Simulation summary

Sr2Zn3Ge [Fmmm, no. 69] by r2SCAN+rVV10 -> modulus of rigidity (G) 27 GPa, E-modulus 68 GPa